rev-vdW-DF2//r2SCAN+rVV10 gives the reaction HCl(g) → Cl(surface) + 1/2 H2(g) on Si(100)-p(2×2) + 10.2 Cl/nm², adsorbed on the bare buckled-dimer surface (cell area 1.18 nm²) (remark: r2SCAN+rVV10 missed its lab check on metals; a rebuilt layer, which a real surface needn't reach) a mean reaction energy between zero coverage and this coverage of -1.32 eV.
r2SCAN+rVV10 gives the reaction H2O(g) → O(surface) + H2(g) on initially clean Cu(111) after adsorption of 1.5 O atoms per nm² (cell area 0.66 nm²) (remark: this method missed its lab check) a mean reaction energy between zero coverage and this coverage of 0.60 eV.
HSE06//r2SCAN+rVV10 predicts that the reaction O(surface) + Cl2(g) → 2 Cl(surface) + 1/2 O2(g) on initially bare monoclinic HfO2(-111), after replacing 0.8 O per nm² by 2 Cl each (1.31 nm² cell) (remark: not checked against measurements) has a mean reaction energy between zero coverage and this coverage of -1.37 eV.
(RPA+rSE)@PBEsol//r2SCAN+rVV10 gives the reaction HF(g) → HF(surface, split or whole) on β-Si3N4(0001) with 6.0 F and 6.0 NH per nm², after adsorbing 1.3 HF per nm² (1.50 nm² cell) (remark: not checked against measurements; a rebuilt layer, which a real surface needn't reach) a mean reaction energy between zero coverage and this coverage of -0.92 eV.
RPBE//r2SCAN+rVV10 predicts that the reaction O(g) → O(surface) on initially bare RuAl(110), after adsorbing 8.0 O per nm² (1.00 nm² cell) (remark: r2SCAN+rVV10 missed its lab check; a rebuilt layer, which a real surface needn't reach; r2SCAN+rVV10's magnetism here may be an artefact) has a mean reaction energy between zero coverage and this coverage of -6.02 eV.
RPBE//r2SCAN+rVV10 gives the reaction 1/2 O2(g) → O(surface) on initially clean Al(110) after adsorption of 17.8 O atoms per nm² (cell area 0.90 nm²) (remark: r2SCAN+rVV10 missed its lab check; a rebuilt layer, which a real surface needn't reach) a mean reaction energy between zero coverage and this coverage of -4.32 eV and a mean ΔE_rxn from 13.3 nm⁻² up to this coverage of -4.53 eV.
HSE06//r2SCAN+rVV10 predicts that the reaction 1/2 O2(g) → O(surface) on Ge(100)-p(2×2) + 3.1 O/nm², adsorbed on the bare buckled-dimer surface (cell area 1.28 nm²) (remark: r2SCAN+rVV10 missed its lab check on metals; a rebuilt layer, which a real surface needn't reach) has a mean reaction energy between zero coverage and this coverage of -2.44 eV and a mean ΔE_rxn from 1.6 nm⁻² up to this coverage of -2.52 eV.
HSE06//r2SCAN+rVV10 gives the reaction OH(surface) + 1/2 Br2(g) → Br(surface) + 1/2 O2(g) + 1/2 H2(g) on hydroxylated bixbyite In2O3 (111) surface, bridging OH density 3.4 nm⁻², following replacement of 2.3 OH nm⁻² by Br (cell area 1.78 nm²) (remark: not checked against measurements) a mean reaction energy between zero coverage and this coverage of 1.00 eV.
r2SCAN+rVV10 gives the reaction OH(surface) + 1/2 Cl2(g) → Cl(surface) + 1/2 O2(g) + 1/2 H2(g) on hydroxylated α-Al2O3(0001) with 15.3 bridge-bonded OH per nm², in which 10.2 OH per nm² have been substituted by Cl (cell area 1.37 nm²) (remark: not checked against measurements; a rebuilt layer, which a real surface needn't reach) a mean reaction energy between zero coverage and this coverage of 1.97 eV.
rev-vdW-DF2//r2SCAN+rVV10 gives the reaction HF(g) → HF(surface, split or whole) on restructured amorphous SiO2 surface bearing OH groups following uptake of 4.1 HF per nm² (cell area 1.45 nm²) (remark: not checked against measurements; a rebuilt layer, which a real surface needn't reach; one patch of a glass that a learned potential made) a mean reaction energy between zero coverage and this coverage of -0.88 eV and a mean ΔE_rxn from 2.8 nm⁻² up to this coverage of -0.85 eV.
RPBE//r2SCAN+rVV10 gives the reaction OH(surface) + HCl(g) → Cl(surface) + H2O(g) on Si0.5Ge0.5(100), with OH on each dimer's Si and H on its Ge, on alternate sides of the row, after replacing 2.4 OH per nm² by Cl (cell area 1.23 nm²) (remark: r2SCAN+rVV10 missed its lab check on metals; one random arrangement of the alloy) a mean reaction energy between zero coverage and this coverage of -0.25 eV and a mean ΔE_rxn from 1.6 nm⁻² up to this coverage of -0.26 eV.
RPBE//r2SCAN+rVV10 predicts that the reaction 1/2 Cl2(g) → Cl(surface) on initially clean TiN(100) after adsorption of 5.6 Cl atoms per nm² (cell area 0.71 nm²) (remark: not checked against measurements) has a mean reaction energy between zero coverage and this coverage of -1.99 eV and a mean ΔE_rxn from 2.8 nm⁻² up to this coverage of -1.83 eV.